GeS, sheet, +2.4% biaxial strain in its plane | LDA | IP: 5.55 eV
BAs, isolated sheet | LDA | IP: 5.11 eV
Sn₃S₂Te₃Se, isolated sheet | LDA (remark: doubtful) | IP: 5.54 eV
O₃Br, isolated sheet | HSE06@PBE | IP: 9.41 eV
Pb₃Ge₅S₃Se₅, isolated sheet | HSEsol (remark: doubtful) | IP: 5.49 eV
Bi₂S₃, isolated sheet, +1.2% biaxial strain in its plane | PBE | IP: 6.50 eV
Sb₂AsPS₈, isolated sheet | HSE06@PBE | IP: 6.11 eV
Sb₂Se₂Te, isolated sheet, +3% biaxial strain in its plane | rev-vdW-DF2 (remark: doubtful) | IP: 4.49 eV
GeBi2Te4, sheet, +1% biaxial strain in its plane | HSE06 (remark: doubtful: the step to a band edge, which was taken from another method's bands, may not hold here) | IP: 4.95 eV
Sb₂S₃, isolated sheet, +2.4% uniaxial strain along a shortest lattice vector | PBE | IP: 5.92 eV
TlGaSe2, sheet | r2SCAN+D3(BJ) (remark: doubtful) | IP: 5.37 eV
ZnO, isolated sheet | HSE06 | IP: 5.23 eV